Ca3AgSi3 (space group C2/m, monoclinic), (20-1) slab | r²SCAN (remark: on (20−1), next to Ca and Si) | Ea(N2(g) dissociative adsorption, r2SCAN): 0.90 eV | EFS(N2 dissociation, adjacent fragments, r²SCAN): -1.42 eV
ScTiGa4 (space group I-4m2), (001) surface | r²SCAN (remark: on the Sc side of (001), next to Sc) | Ea(N2(g) dissociative adsorption, r2SCAN): 0.03 eV
half-Heusler HfCoAs, (110) slab | r²SCAN (remark: on (110), next to Co and Hf) | Ea(N2(g) dissociative adsorption, r2SCAN): 0.76 eV | dissociation barrier of adsorbed N2 (r2SCAN): 2.30 eV | r²SCAN transition state energy for dissociative chemisorption of N2: 0.76 eV
YScGa4 (space group Imm2, orthorhombic), (103) slab | r²SCAN (remark: on the Y side of (103), next to Ga, Sc and Y) | Ea(N2(g) dissociative adsorption, r2SCAN): 0.47 eV | dissociation barrier of adsorbed N2 (r2SCAN): 1.08 eV | r²SCAN transition state energy for dissociative chemisorption of N2: 0.47 eV | EFS(N2 dissociation, adjacent fragments, r²SCAN): -1.09 eV
ZrRu3C (space group Pm-3m, cubic), (100) slab | r²SCAN (remark: on the ZrRu side of (100), with the saddle 0.44 eV below the gas) | Ea(N2(g) dissociative adsorption, r2SCAN): 0.00 eV